crystal  case  theory  remark  ¹⁷O quadrupolar coupling constant C_Q [MHz]
low-density a-InGaZnO$_4$ (ρ = 5.53 g/cm³)  O atom (bonded to 1 In and 3 Zn at 1.92 to 2.13 Å), defect-free, quenched sample 1  HSE06 on r2SCAN geometries  such values missed their lab check; a learned potential made the glass  -3.44
In-Ga-Zn oxide (amorphous, 4:2:3 metal atomic ratio)  O atom (bonded to 4 In at 2.15 to 2.36 Å), defect-free, quenched sample 5  HSE06 on r2SCAN geometries  such values missed their lab check; a learned potential made the glass  2.83